Simulation summary

DFT (r2SCAN) gives a sheet of TaWTeS3 a calculated band gap of 0.00 eV.